Calculations on a Ba_{Sr} center (9-fold site) in Sr4Nb3O10 in I4/mmm (1 in 8) with hybrid DFT (HSE06) yield a substitution energy of 0.24 eV. Calculations on a Bi_{Ti} center in GdFeO3-type lanthanum titanium trioxide (1 in 8) with PET-MAD-S 1.6 (machine-learned potential) yield a substitution energy of 6.90 eV.